Compound & System & Functional & Remark & Total electron-impact ionization cross section at 50 eV [Å²] & Total electron-impact ionization cross section at 70 eV [Å²] & Total electron-impact ionization cross section at 100 eV [Å²] & Total electron-impact ionization cross section at 200 eV [Å²] & Total electron-impact ionization cross section at 500 eV [Å²] & Total electron-impact ionization cross section at 1000 eV [Å²] \\
\hline
gaseous MoCp(CO)(NO) & name: carbonyl(cyclopentadienyl)(nitrosyl)molybdenum & binary-encounter-Bethe (BEB) theory on G0W0 levels//ωB97X-D3(BJ) & not checked against measurements & 23.1 & 24.5 & 24.0 & 19.4 & 11.6 & 7.05 \\
gaseous VMe4 & name: tetramethylvanadium & binary-encounter-Bethe (BEB) theory on G0W0 levels//ωB97X-D3(BJ) & not checked against measurements & 17.3 & 18.1 & 17.6 & 13.9 & 8.14 & 4.94 \\
gaseous AlMe(OtBu) & name: (tert-butoxo)(methyl)aluminium & binary-encounter-Bethe (BEB) theory on G0W0 levels//ωB97X-D3(BJ) & not checked against measurements & 19.2 & 20.1 & 19.4 & 15.2 & 8.81 & 5.32 \\
gaseous Rh(acac) & name: (acetylacetonato)rhodium & binary-encounter-Bethe (BEB) theory on G0W0 levels//ωB97X-D3(BJ) & not checked against measurements; a ground state's spin is unsure; spin-contaminated & 23.2 & 24.5 & 24.1 & 19.5 & 11.7 & 7.13 \\
gaseous CoCp(PF3) & name: (cyclopentadienyl)(trifluorophosphine)cobalt & binary-encounter-Bethe (BEB) theory on Hartree-Fock orbitals with an ωB97M-V threshold & not checked against measurements & 16.1 & 17.9 & 18.2 & 15.6 & 9.88 & 6.20 \\